Simulation summary

When ScZrN2 in P4/mmm, No. 123 is calculated with r2SCAN, the Sc-site Vzz is 0.05 ×10²¹ V/m², the ηQ(Sc) is 0.00, the modulus of the scandium nuclear quadrupole coupling e²Qq/h is 0.241 MHz, the Sc NQR frequency ν_NQR (highest line) is 0.052 MHz, the Zr-site Vzz is -0.85 ×10²¹ V/m² and the ηQ(Zr) is 0.00.

When K2PtBr6 (potassium bromoplatinate) in C2/m, No. 12 is calculated with r2SCAN+rVV10, the K-site Vzz is -0.42 ×10²¹ V/m², the ηQ(K) is 0.45, the modulus of the potassium nuclear quadrupole coupling e²Qq/h is 0.610 MHz and the K NQR frequency ν_NQR (highest line) is 0.315 MHz.

We ran r2SCAN on LaGaZrO5 in C2/c, No. 15 and found that its La-site Vzz is 30.0 ×10²¹ V/m², its ηQ(La) is 0.33, its modulus of the lanthanum nuclear quadrupole coupling e²Qq/h is 150 MHz, its La NQR frequency ν_NQR (highest line) is 31.7 MHz, its Ga-site Vzz is 3.37 ×10²¹ V/m² and its ηQ(Ga) is 0.36.

When CaAgGa in C2/m, No. 12 is calculated with r2SCAN, the Ca-site Vzz is 0.58 ×10²¹ V/m², the ηQ(Ca) is 0.49, the modulus of the calcium nuclear quadrupole coupling e²Qq/h is 0.572 MHz, the Ca NQR frequency ν_NQR (highest line) is 0.120 MHz, the Ag-site Vzz is -6.54 ×10²¹ V/m² and the ηQ(Ag) is 0.46.

When Mg5Ga in Amm2, No. 38 is calculated with r2SCAN, the Ga-site Vzz is 3.57 ×10²¹ V/m², the ηQ(Ga) is 0.32, the modulus of the gallium nuclear quadrupole coupling e²Qq/h is 14.7 MHz and the Ga NQR frequency ν_NQR (highest line) is 7.50 MHz.

When RbGaZrCl6 in P-31c, No. 163 is calculated with r2SCAN+rVV10, the Rb-site Vzz is 0.86 ×10²¹ V/m², the ηQ(Rb) is 0.00, the modulus of the rubidium nuclear quadrupole coupling e²Qq/h is 2.79 MHz, the Rb NQR frequency ν_NQR (highest line) is 1.40 MHz, the Ga-site Vzz is 0.97 ×10²¹ V/m² and the ηQ(Ga) is 0.00.

When Sc2Zn3Ge in Pmm2, No. 25 is calculated with r2SCAN, the Ge-site Vzz is 7.04 ×10²¹ V/m², the ηQ(Ge) is 0.28, the modulus of the germanium nuclear quadrupole coupling e²Qq/h is 33.4 MHz and the Ge NQR frequency ν_NQR (highest line) is 5.53 MHz.

When Ca2Au3Zn4Ge in P-4m2, No. 115 is calculated with r2SCAN, the Ca-site Vzz is 1.41 ×10²¹ V/m², the ηQ(Ca) is 0.45, the modulus of the calcium nuclear quadrupole coupling e²Qq/h is 1.39 MHz, the Ca NQR frequency ν_NQR (highest line) is 0.291 MHz, the Ge-site Vzz is -9.33 ×10²¹ V/m² and the ηQ(Ge) is 0.00.

We ran r2SCAN on RaPbF6 in R-3, No. 148 and found that its Ra-site Vzz is 13.3 ×10²¹ V/m², its ηQ(Ra) is 0.00, its Pb-site Vzz is -13.1 ×10²¹ V/m², its ηQ(Pb) is 0.00, its F-site Vzz is 13.2 ×10²¹ V/m² and its ηQ(F) is 0.22.

When HfTi2Se6 in P-31m, No. 162 is calculated with r2SCAN+rVV10, the Hf-site Vzz is -7.05 ×10²¹ V/m², the ηQ(Hf) is 0.00, the modulus of the hafnium nuclear quadrupole coupling e²Qq/h is 575 MHz, the Hf NQR frequency ν_NQR (highest line) is 123 MHz, the Ti-site Vzz is -1.92 ×10²¹ V/m² and the ηQ(Ti) is 0.00.

We ran r2SCAN+rVV10 on LaBiTe in Pnma, No. 62 and found that its La-site Vzz is 3.07 ×10²¹ V/m², its ηQ(La) is 0.87, its modulus of the lanthanum nuclear quadrupole coupling e²Qq/h is 15.3 MHz, its La NQR frequency ν_NQR (highest line) is 3.01 MHz, its Bi-site Vzz is -92.8 ×10²¹ V/m² and its ηQ(Bi) is 0.08.

When Sr3Ca4Sn3N2 in Cmmm, No. 65 is calculated with r2SCAN, the N-site Vzz is -0.78 ×10²¹ V/m², the ηQ(N) is 0.31, the modulus of the nitrogen nuclear quadrupole coupling e²Qq/h is 0.384 MHz and the N NQR frequency ν_NQR (highest line) is 0.318 MHz.

When Sc2Fe2Ga in Immm is calculated with r2SCAN, the Sc-site Vzz is 2.32 ×10²¹ V/m², the ηQ(Sc) is 0.47, the modulus of the scandium nuclear quadrupole coupling e²Qq/h is 12.3 MHz, the Sc NQR frequency ν_NQR (highest line) is 2.58 MHz, the Fe-site Vzz is 7.07 ×10²¹ V/m² and the ηQ(Fe) is 0.60.

When Hg2CdTe2S in Cmc2_1, No. 36 is calculated with r2SCAN+rVV10, the Cd-site Vzz is -4.60 ×10²¹ V/m², the ηQ(Cd) is 0.73, the Te-site Vzz is -8.29 ×10²¹ V/m², the ηQ(Te) is 0.32, the S-site Vzz is 1.87 ×10²¹ V/m² and the ηQ(S) is 0.96.

We ran r2SCAN on La3CO2 in Immm and found that its C-site Vzz is 0.67 ×10²¹ V/m², its ηQ(C) is 0.55, its O-site Vzz is -0.21 ×10²¹ V/m², its ηQ(O) is 0.29, its modulus of the oxygen nuclear quadrupole coupling e²Qq/h is 0.129 MHz and its O NQR frequency ν_NQR (highest line) is 0.038 MHz.

When Sc3Pd2Zn3 in P-62m, No. 189 is calculated with r2SCAN, the Sc-site Vzz is 3.11 ×10²¹ V/m², the ηQ(Sc) is 0.05, the modulus of the scandium nuclear quadrupole coupling e²Qq/h is 16.6 MHz, the Sc NQR frequency ν_NQR (highest line) is 3.55 MHz, the Pd-site Vzz is 12.3 ×10²¹ V/m² and the ηQ(Pd) is 0.00.